{"compound": "low-density amorphous InGaZnO4 (5.53 g/cm³)", "system": "Zn atom (neighbours O at 1.87, 1.94, 1.95 and 2.06 Å; nearest metal Ga at 2.87 Å; 3.35 Å from the defect) at interstitial H (charge 0; as H on metal; nearest metals Zn at 1.8 Å, Zn at 1.8 Å, Zn at 2.5 Å, Zn at 2.6 Å and Ga at 2.8 Å)", "method": "LAK on r2SCAN geometries", "remark": "a learned potential made the glass; the structure isn't a minimum in HSE06; the isotropic part lacks core polarization; this form is never the stable one in HSE06", "isotropic HFCC of ⁶⁷Zn [MHz]": -6.7, "zinc-67 principal hyperfine parameter A of smallest magnitude [MHz]": -4.1, "⁶⁷Zn HFC tensor principal value of intermediate magnitude [MHz]": -7.5, "principal ⁶⁷Zn hyperfine coupling constant of largest magnitude [MHz]": -8.6}